{"formula": "ion-pair process e⁻ + CoF(CO) → [CoF]⁻ + [CO]⁺ + e⁻ (gas phase)", "xc": "CCSD(T)//ωB97X-D3(BJ)", "remark": "not checked against measurements", "thermochemical threshold Eth(0 K) [eV]": 14.47}
{"formula": "LiB", "sg": "P6₃/mmc", "case": "r2SCAN structure", "xc": "LAK + Boltzmann transport with a constant relaxation time", "remark": "the same calculation in r2SCAN missed its lab check on Hall coefficients for a constant mean free path; the lattice has imaginary phonons at 295 K in one or more functionals; the mean Hall coefficient's sign depends on the scattering that is assumed; so anisotropic that a polycrystal's value can lie far from the mean", "ordinary low-field Hall coefficient RH for B ∥ a at 295 K (negative for electrons) [×10⁻¹⁰ m³/C]": 1.22, "normal Hall coefficient at 295 K in a weak magnetic field parallel to c (negative for n-type conduction) [×10⁻¹⁰ m³/C]": 8.09, "ordinary RH at 295 K (low-field limit, directional average, negative if electron-like) [×10⁻¹⁰ m³/C]": 3.51}
{"formula": "O vacancy (V_O) in an MIM stack of amorphous SiO₂ with Pt(111) electrodes", "case": "1.7 Å from the electrode's outer plane at interface 2, at a site bonded to 2 Pt + 1 Si, 9.9×10¹³ per cm²", "xc": "LAK", "remark": "one site in one model; run without spin", "electrons donated by the defect to the electrode (Bader)": 1.05}
{"formula": "non-crystalline HfO₂", "case": "reaction Hf-O + H2O → Hf-OH + H-O of one molecule with one Hf-O bond, at one 1.92 Å bond picked for a low transition state and for a low product, with the attacked Hf bonded to 7 O, and the leaving O to 2 Hf at an angle of 113° to the bond, before the molecule comes", "xc": "r2SCAN+rVV10", "remark": "a learned potential made the glass", "partial charge of the attacked hafnium from Bader analysis [e]": 2.59, "Bader charge of the leaving oxygen [e]": -1.23}
{"formula": "gas-phase dissociation Co(MeCp) → Co + MeCp", "xc": "CCSD(T)//ωB97X-D3(BJ)", "remark": "not checked against measurements", "BDE at 0 K [eV]": 3.33}
{"formula": "adsorbed platinum cluster of 3 atoms on clean distorted cubic TaN(100)", "case": "lowest form found, unreacted with the surface", "xc": "RPBE", "remark": "the same calculation in r2SCAN+rVV10 missed its lab check; rests on an intact structure that is metastable against reacting with the surface; a soft, vacancy-free slab, unlike the real crystal", "detachment energy of one atom to an isolated adatom [eV]": 0.85}
{"formula": "one Cu adatom on free-standing monolayer 1T-PtSe₂ with one Pt vacancy", "case": "at the transition state for passing through", "xc": "r2SCAN+rVV10", "remark": "the spin state depends on the k-mesh", "local magnetic moment on the Cu atom from Hirshfeld partitioning [μ_B]": 0.07, "net magnetic moment (spin) [μ_B]": 1}
{"formula": "4H-SiC (P63mc) with Ge on 1.56% of the C sites (7.6×10²⁰ cm⁻³)", "case": "periodic array of neutral dopants, site beside 4 Si (quasi-cubic), at the undoped r2SCAN lattice, site symmetry 3m", "xc": "r2SCAN", "remark": "not checked against measurements; another form is close in energy, and other methods may prefer it", "Δc/c upon cell relaxation [%]": 0.432, "strain normal to the c axis if the cell were allowed to relax [%]": 0.418, "dopant lattice expansion coefficient β = (Δa/a)/N [Å^3]": 5.59, "calculated lattice-strain component of ΔEg upon doping [eV]": 0.000}
{"formula": "reaction NiCp(NO)* → Ni(Cp)* + NO* on Ni-terminated δ-Ni2Si(100) (axes b < a < c)", "xc": "harmonic transition-state theory on rev-vdW-DF2", "remark": "this method missed its lab check on barriers", "decadic logarithm of the forward rate coefficient in s⁻¹ at 200 °C": 7.7, "decadic logarithm of the forward rate coefficient in s⁻¹ at 300 °C": 8.8, "decadic logarithm of the forward rate coefficient in s⁻¹ at 400 °C": 9.5, "log10 kb (s⁻¹ per site, unit coverages) at 300 °C": 7.7, "log10 of the reactive uptake coefficient per gas-surface collision at T = 300 °C": 0.0}
{"formula": "amorphous SiO2 with 4.1 OH per nm²", "case": "Mo(CO)6 adsorbed on a full inhibitor layer of benzotriazole (bound by benzotriazole + OH* → C6H4N3* + H2O; 2.1 per nm²), 1.45 nm² cell", "xc": "transition-state theory on HSE06-D3(BJ)//r2SCAN+rVV10", "remark": "not checked against measurements; one patch of a glass that a learned potential made; the slab has a lower form; with estimated vibrations", "Ea(molecular desorption, 250 °C) in the Arrhenius rate law [eV]": 0.66, "log10 k_des (k_des in s⁻¹) for desorption of the intact molecule at 150 °C": 8.5, "log10 k_des (k_des in s⁻¹) for desorption of the intact molecule at 250 °C": 10.0, "log10 k_des (k_des in s⁻¹) for desorption of the intact molecule at 350 °C": 11.1}
{"formula": "Ge-substituted Pbcn Hf₀.₅Zr₀.₅O₂ (3.12% of cation sites) containing uncompensated O-site vacancies on 1.56% of O sites", "case": "stress-free, one quasi-random Zr16Hf15GeO63 cell", "xc": "r2SCAN+rVV10", "remark": "not checked against measurements", "shortest pseudocubic lattice parameter [Å]": 4.961, "middle pseudocubic lattice parameter [Å]": 5.202, "longest pseudocubic lattice parameter [Å]": 5.665}
{"formula": "a-InGaZnO (In:Ga:Zn = 1:1:2)", "case": "In atom (bonded to 6 O at 2.07 to 2.33 Å), defect-free, quenched sample 4", "xc": "r2SCAN", "remark": "such values missed their lab check, which had only other elements; a learned potential made the glass", "¹¹⁵In quadrupole coupling C_Q (eQV_zz/h) [MHz]": 197, "EFG asymmetry parameter η": 0.82}
{"formula": "Si₂₈B₆P₄O₇₅ glass (a borophosphosilicate with Si, B and P in the atomic proportions 14:3:2)", "case": "reaction P=O + H2O → P(OH)-OH of one molecule with one P=O bond, at one 1.45 Å bond picked for a low transition state, with the attacked P bonded to 4 O, and the double bond's O to 1 P", "xc": "rev-vdW-DF2 on r2SCAN+rVV10 geometries", "remark": "barely checked against measurements; the glass is a bond-switching model; other bonds change too; probably about 0.2 eV too low, to judge by coupled cluster on molecules; the highest of 2 saddles; includes the molecule's move from another atom, where it may react more easily; a higher saddle may lie on the way", "Ea (from the molecule's lowest state next to the bond) [eV]": 0.52}
{"formula": "a-InGaZnO (In:Ga:Zn = 1:4:1)", "case": "Ga atom (neighbours O at 1.84, 1.85, 1.86 and 1.90 Å; nearest metal Ga at 3.13 Å; 3.4 Å from the defect) at interstitial H (charge 0; as a hydroxyl; nearest metals Ga at 2.1 Å, Ga at 2.4 Å, Zn at 2.4 Å, Ga at 2.6 Å and Ga at 3.3 Å)", "xc": "r2SCAN", "remark": "a learned potential made the glass; it may ionize in a larger cell; this form is never the stable one in HSE06", "s-orbital spin population in the atom's PAW sphere [electrons]": 0.002, "p spin population ρp inside the atom's PAW sphere [electrons]": 0.000, "on-site d spin population (PAW sphere) [electrons]": 0.000}
{"formula": "dissociation of adsorbed CH₃N(CH₃)CH₂CN(CH)CH₃ into adsorbed CH₃N(CH₂)CH₂CN(CH)CH₃ and H on the Al/Co-terminated CoAl(110) surface", "xc": "r2SCAN+rVV10//rev-vdW-DF2", "remark": "the same calculation in rev-vdW-DF2 missed its lab check; the slab's lower magnetic state isn't used", "energy barrier for the surface reaction from the adsorbed initial state [eV]": 0.55}
{"formula": "5L-MoS₂ in the AbA/BaB/AbA/BaB/AbA configuration", "case": "sites lettered from the bottom, anions in capitals", "xc": "LDA", "remark": "not checked against measurements", "VB edge position relative to E_vac on the upper side [eV]": -5.455, "E_CBM − E_vac (top side) [eV]": -4.645}
{"formula": "bare Co(0001)", "case": "reaction Hf(NMe2)4 → C8H23HfN4* + H* (by C-H scission; Hf(NMe2)4 = tetrakis(dimethylamido)hafnium) at a full inhibitor layer of butanethiol (bound by BuSH → C4H9S* + ½ H2; 6.1 per nm²), 1.47 nm² cell", "xc": "r2SCAN+rVV10", "remark": "not checked against measurements; a surface atom is drawn up, over an unknown barrier; from a constrained structure, not a true saddle", "apparent barrier (transition state vs. separated reactants) [eV]": 4.42, "activation barrier relative to the adsorbed state [eV]": 4.94}
{"formula": "tetragonal (P42/nmc) Hf0.5Zr0.5O2 with Y on 12.5% of the cation sites and W on 6.25% of the cation sites", "case": "stress-free, one quasi-random Hf13Zr13Y4W2O64 cell", "xc": "HSE06", "remark": "not checked against measurements; the tetragonal cell is distorted, and is tetragonal only on average", "ε∞ (mean)": 4.50}
{"formula": "a-InGaZnO (In:Ga:Zn = 3:1:2)", "case": "O atom (bonded to 2 In, 1 Ga and 1 Zn; 3.90 Å from the defect) at an O vacancy (charge +2; the missing O was bonded to 2 In and 1 Ga; nearest metals Ga at 2.4 Å, In at 2.6 Å, Ga at 3.2 Å, In at 3.3 Å and Zn at 3.4 Å)", "xc": "r2SCAN", "remark": "not checked against measurements; a learned potential made the glass; without the cell's charged background, about 0.2 eV higher per unit of positive charge; with the core hole its sign may differ", "initial-state O 1s binding energy relative to the average for oxygen in the defect-free film [eV]": -0.14, "O 1s binding energy shift in the initial-state approximation, relative to the same atom without the defect [eV]": 0.15}
{"formula": "CsRu₂As₂", "sg": "I4/mmm", "case": "r2SCAN structure", "xc": "r2SCAN+SOC + Boltzmann transport with a constant mean free path", "remark": "the same calculation in r2SCAN missed its lab check; so anisotropic that a polycrystal's value can lie far from the mean", "ordinary low-field Hall coefficient RH for B ∥ a at 295 K (negative for electrons) [×10⁻¹⁰ m³/C]": 4.59, "normal Hall coefficient at 295 K in a weak magnetic field parallel to c (negative for n-type conduction) [×10⁻¹⁰ m³/C]": 4.92, "ordinary RH at 295 K (low-field limit, directional average, negative if electron-like) [×10⁻¹⁰ m³/C]": 4.70}
{"formula": "fluorinated wurtzite ZnO(10-10), with 11.9 F per nm²", "case": "band of the antisymmetric Zn-F stretch of F bonded to two Zn (mixed with the skeletal bend at Zn bonded to two F and two O; skeletal bend at Zn bonded to four F and O; the higher in wavenumber of 2 such; 8 modes per cell), 1.3 nm² cell", "xc": "PBEsol", "remark": "not checked against measurements", "out-of-plane IR intensity per cell [km/mol]": 4.8}
{"formula": "gaseous AuCl3⁺", "case": "doublet, rearranged, cation of: gold trichloride", "xc": "ωB97X-D3(BJ)", "harmonic wave number ν̃ of vibration 1 of 6 in order of increasing energy [cm-1]": 61, "harmonic wave number ν̃ of vibration 2 of 6 in order of increasing energy [cm-1]": 65, "harmonic wave number ν̃ of vibration 3 of 6 in order of increasing energy [cm-1]": 127, "harmonic wave number ν̃ of vibration 4 of 6 in order of increasing energy [cm-1]": 274, "harmonic wave number ν̃ of vibration 5 of 6 in order of increasing energy [cm-1]": 356, "harmonic wave number ν̃ of vibration 6 of 6 in order of increasing energy [cm-1]": 564}
{"formula": "gaseous GeMeEt", "case": "name: ethyl(methyl)germanium", "xc": "binary-encounter-Bethe (BEB) theory on Hartree-Fock orbitals with an ωB97M-V threshold", "remark": "not checked against measurements", "peak electron-impact total ionization cross section (TICS) [Å²]": 12.6, "E(σ_max) for electron-impact ionization [eV]": 66}
{"formula": "tBuOH adsorbed on amorphous Al2O3 with 7.2 OH per nm²", "case": "coverage 0.90 per nm², intact", "xc": "r2SCAN+rVV10", "remark": "one small patch, and a learned potential made the glass; the surface is metastable, as it has a lower form", "shortest O(adsorbate)-Al(surface) bond length [Å]": 1.99, "largest change in C-O bond length on adsorption [Å]": 0.034, "largest change in carbon-carbon bond length on adsorption [Å]": -0.010}